DFT results

| Compound | Symmetry | Theory | N(EF) [per eV per atom] |
|---|---|---|---|
| orthorhombic Sr₄ZnGa₃ | #44 | DFT (r2SCAN) | 0.90 |
| tetragonal La₂Pd₃InSn₄ | #115 | DFT (r2SCAN) | 0.36 |
| PaHSeBr | R3m | r²SCAN+rVV10 | 0.44 |
| Ta14W | P42/mnm | DFT (r2SCAN) | 0.64 |
| 1T-TiSeS | - | r²SCAN+rVV10 | 0.11 |
| orthorhombic SrPtGa₂Si | #44 | DFT (r2SCAN) | 0.32 |
| hexagonal Sc₃NiAl₃Ge₂ | #189 | DFT (r2SCAN) | 0.44 |
| tetragonal GdURu₂ | #123 | DFT (r2SCAN) | 0.62 |